DFT results

MnV₄Se₈ in F4̄3m was studied in r²SCAN (remark: without LO-TO splitting), where its highest Γ-point phonon frequency equals 319 cm-1.
KMnAs in P4/nmm was studied in r2SCAN+rVV10 (remark: without LO-TO splitting), where its highest Γ-point phonon frequency equals 233 cm-1.